Calculated properties

Calculations on the reaction As(CH3)3(g) → As(CH3)2* + CH3* (dissociative adsorption; As(CH3)2 goes to the P atom and CH3 to the Ga atom) at two bonded surface atoms (bare Ga and bare P) on clean (110) GaP (periodic cell with a 1.25 nm² cross section) with r2SCAN+rVV10 (remark: so low a frequency is only rough) yield a lower bound on the transition state's imaginary frequency of 195 cm-1.
Calculations on the etch step (*O)3Si(OH) + HF(g) + NH3(g) → (*O)2SiF(OH) + *OH + NH3(g) (HF breaking the Si-O back bond, with NH3 as the proton's relay) on amorphous SiO2 with a free OH density of 1.4 nm⁻² (at the Si atom initially coordinated to four O atoms at 1.62, 1.63, 1.65 and 1.66 Å, breaking the 1.66 Å bond, 1.45 nm² supercell) with r2SCAN+rVV10 (remark: one patch of a glass that a learned potential made; one site of one small amorphous model; the saddle covers only a later part of the step; the saddle may be that of another motion; the surface is metastable, as it has a lower form; so low a frequency is only rough) yield a lower bound on the transition state's imaginary frequency of 85 cm-1.
With r2SCAN+rVV10, we obtain for the etch step (*Si)(*SiH)Si(OH)2 + H2O(g) + H2O(g) → (*Si)Si(OH)3 + *SiH2 + H2O(g) (H2O breaking the Si-Si chain bond, with a second H2O as the proton's relay; once the site has reacted with 1 H2O) on Si(110), with one H on each top Si atom (1.25 nm² cell) a lower bound on the transition state's imaginary frequency of 273 cm-1.
Calculations on the etch step *Al + *OH + HCl(g) + H2O(g) → *Al-Cl + H2O(g) + H2O(g) (HCl turning OH into H2O, with H2O as the proton's relay) on hydroxylated α-Al2O3(0001) slab with a terminal OH density of 5.1 nm⁻² and a bridging OH density of 5.1 nm⁻² (periodic slab with a lateral area of 1.37 nm²) with r2SCAN+rVV10 (remark: the saddle covers only a later part of the step; so low a frequency is only rough) yield a lower bound on the transition state's imaginary frequency of 46 cm-1.